MACE-MPA-0 (machine-learned potential) gives Cd5STe2Se2 (C2/m) (remark: doubtful: the cell and its end members may not have kept one structure) an energy of mixing from Cd5SSe4 and Cd5STe4 in the I4/m structure of 11.53 meV/atom.